compound & symmetry & system & functional & remark & result \\
\hline
NbW2AgAl5 & C2 & +1% biaxial strain in the (100) plane & r2SCAN-L & - & density of states within about 0.2 eV of the Fermi level 0.533 states/eV per atom \\
ordered NaSi$_{0.75}$Ge$_{0.25}$ & Pmm2, no. 25 & under biaxial strain of +1% in the (010) plane, other dimensions fixed & DFT-PBEsol & - & density of states within about 0.2 eV of the Fermi level 0.271 states/eV per atom; energy relative to the unstrained cell 1.355 meV/atom; mean in-plane stress, positive in tension 0.886 GPa \\
NiCo$_2$GeSi$_2$ & P4/mmm, no. 123 & - & DFT (r2SCAN) & - & volume 11.2 Å³/atom \\
ZnCo$_2$Sc$_3$ & P4/mmm, no. 123 & - & DFT-PBEsol & - & elastic Debye temperature 400.1 K \\
GaNiLa$_2$O$_6$ & C2/m, no. 12 & ferromagnetic order & DFT (r2SCAN) & - & largest spin moment on one atom 0.912 μB \\
Nb$_4$Si$_3$ & I4/mmm, no. 139 & - & rMS-RPBEl & - & density of states within about 0.2 eV of the Fermi level 0.584 states/eV per atom \\
double perovskite TaLa$_2$NaO$_6$ & - & - & DFT (r2SCAN) & - & volume 13.9 Å³/atom \\
Ge$_2$Sn$_2$STe$_3$ & Pmmm, no. 47 & - & DFT (r2SCAN) & - & volume 27.6 Å³/atom \\
FeOsP$_2$ & P2$_1$/m, no. 11 & - & DFT (r2SCAN) & doubtful: the average over energy may be far from the value at the Fermi level itself, and can even change the other way & density of states within about 0.2 eV of the Fermi level 0.340 states/eV per atom \\
Ti$_2$KCsO$_{12}$I$_2$ & C2, no. 5 & (001)-plane biaxial strain: +0.8% & DFT (r2SCAN) & - & energy relative to the unstrained cell 0.307 meV/atom; mean in-plane stress, positive in tension 0.551 GPa \\
Sc$_4$Sb$_2$PSe & P4/mmm, no. 123 & - & MS-PBEl & - & energy of formation -1.23 eV/atom \\
MoTa$_2$Ti & P4/mmm, no. 123 & - & LAK & - & volume 18.0 Å³/atom \\